First-principles data

Formula  Symmetry  System  Method  Remark  Result
O-deficient, La-doped monoclinic HfO2 (P21/c), 6.25% of cation sites holding La and 1.56% of O sites empty for charge neutrality  -  +2% biaxial strain relative to the polar phase's (111) plane, lowest-energy orientation for this phase, one Hf30La2O63 SQS cell  DFT (PBEsol)  not checked against measurements  mean static permittivity (at fixed strain) 20.0; static permittivity normal to the film (at fixed strain, with its long axis at about 55° to the film's normal, its twofold axis at about 55° to the film's normal and the normal within its obtuse angle) 20.6; mean optical permittivity 5.09; lowest principal static permittivity (at fixed strain) 16.9; middle principal static permittivity (at fixed strain) 20.9; highest principal static permittivity (at fixed strain) 22.2
HfO2 in the centrosymmetric, antipolar orthorhombic Pbca structure  -  film constrained in plane to the (011) net of the polar phase, biaxially strained by +3%, in its own energetically favored orientation  HSE06 on r2SCAN+rVV10 geometries  not checked against measurements  highest filled level relative to the polar Pca21 film's (aligned at the anions) -0.04 eV; lowest empty level relative to the polar Pca21 film's (aligned at the anions) -0.29 eV
clean W(110)  -  reaction Hf(NMe2)4 → C8H23HfN4* + H* (by C-H scission; Hf(NMe2)4 = tetrakis(dimethylamido)hafnium) at a full inhibitor layer of 3-hexyne (bound by hexyne → C6H9* + ½ H2; 3.4 per nm²), less one molecule per cell,, 1.48 nm² surface unit cell  optB88-vdW//r2SCAN+rVV10  not checked against measurements  transition-state energy (relative to the separated reactants) -0.14 eV; activation barrier (from the adsorbed state) 0.92 eV; shift of the transition-state energy by the inhibitor (inhibited less uninhibited surface, each at its best site) 2.78 eV; reaction energy (from the separated reactants to the adsorbed products) -0.66 eV
SiO2 on Si0.75Ge0.25(001) with the in-plane lattice parameter of the Si0.75Ge0.25 fixed to that of Si  -  Si dangling bond (backed by two Si and one Ge, a centre of the Pb family) near the interface, 0.9 Å into the Si0.75Ge0.25 from interface 1, total charge +1, reaction: Si-H + H in a bond of the channel → bare Si + H2  DFT (r2SCAN)  one path at one site in one model; a lower spin state wasn't relaxed; the same calculation in HSE06 missed its lab check  reverse barrier 0.78 eV
clean Mo(110)  -  N atom (bonded to 2 C and Si, and to Mo of the surface) of intact adsorbed SiH3(NiPr2), adsorption density 0.89 nm⁻²  r2SCAN ΔSCF on r2SCAN+rVV10 geometries  not checked against measurements; at best metastable, as a reacted form is lower  core-level N 1s binding-energy shift (relative to N bonded to 2 C and Si in gaseous SiH3(NiPr2), after adding the adsorbate-free surface's work function) -0.36 eV; initial-state part of the N 1s shift (relative to N bonded to 2 C and Si in gaseous SiH3(NiPr2), after adding the adsorbate-free surface's work function) 2.24 eV; final-state (screening) part of the N 1s shift (relative to N bonded to 2 C and Si in gaseous SiH3(NiPr2), after adding the adsorbate-free surface's work function) -2.60 eV
Ni3Ti-type TiPt3  -  r2SCAN lattice parameters and atomic positions  DFT (r2SCAN)  -  mean Fermi velocity 3.59 ×10⁵ m/s
amorphous In-Ga-Zn oxide (In:Ga:Zn = 1:1:2)  -  Zn atom (bonded to 4 O; 3.94 Å from the defect) at interstitial H (charge -1; as a hydroxyl; nearest metals In at 2.5 Å, In at 2.6 Å, In at 2.8 Å, Zn at 2.8 Å and Ga at 3.0 Å)  DFT (r2SCAN)  such values missed their lab check; a learned potential made the glass; metals trap two of the electrons, and in HSE06 such forms are almost never as stable as charge +1; includes a lasting rearrangement of the glass  quadrupole coupling C_Q of ⁶⁷Zn 27.7 MHz; field-gradient asymmetry η 0.36
one Sn atom on free-standing monolayer 1T-SnS2 with one S vacancy in the upper face  -  at the transition state for passing through  r2SCAN+rVV10  -  height above the sheet's mid-plane 0.21 Å; Bader charge of Sn 0.66 e; Hirshfeld moment of Sn 0.00 μB; net spin moment 0 μB; shortest Sn-S distance 2.51 Å; shortest Sn-Sn distance 2.68 Å
bare Ru(0001)  -  trihydrido(trimethylamine)aluminium adsorbed on a full inhibitor layer of aniline (bound by aniline → C6H6N* + ½ H2; 1.9 per nm²), less one molecule per cell,, 1.57 nm² cell  transition-state theory on rev-vdW-DF2//r2SCAN+rVV10  not checked against measurements; with estimated vibrations  Arrhenius activation energy of molecular desorption (250 °C) 3.70 eV; log10 of the rate constant of molecular desorption in s⁻¹ (150 °C) -27.1; log10 of the rate constant of molecular desorption in s⁻¹ (250 °C) -18.7; log10 of the rate constant of molecular desorption in s⁻¹ (350 °C) -13.0
amorphous SiO2 between W(110) electrodes with 1.8 more O per nm²  -  Si atom (bonded to 4 O at 1.59 to 1.66 Å; 3.0 Å into the amorphous SiO2 from the electrode's outer plane) in a stack  LAK ΔSCF on r2SCAN geometries  atoms' shifts narrowly missed their lab check; one small model of the interface; the stack has a lower, rebuilt form; the shift's zero is unsure by a few tenths of an eV; the frozen core made Si's shifts 12% too large in test molecules  core-level Si 2p binding-energy shift (relative to the mean line 3 to 5.5 Å from the metal in the amorphous SiO2) 0.12 eV
polar orthorhombic (Pca2_1) ZrO2, Y on 6.25% of cation sites, Ge on 3.12% of cation sites, compensating O vacancies on 1.56% of O sites  -  unstressed, disorder represented by a single Zr29Y2GeO63 quasirandom cell  hybrid DFT (HSE06)  -  mean static permittivity (at fixed strain) 26.0; static permittivity along the long axis a (at fixed strain) 21.0; static permittivity along b (at fixed strain) 26.7; static permittivity along the polar axis c (at fixed strain) 30.3
zinc-blende AlP  F-43m  interstitial O, neutral  DFT (r2SCAN)  rough, as an atom is too loosely held to be harmonic; its structure depends on the supercell's size  stretching force constant between O and P (the nearest P) 30.8 eV/Å²; stretching force constant between O and Al (the nearest Al) 22.1 eV/Å²; stretching force constant between O and Al (the 2nd nearest Al) 0.5 eV/Å²; stretching force constant between O and Al (the 3rd nearest Al) 0.5 eV/Å²; stretching force constant between O and P (the 2nd nearest P) 1.8 eV/Å²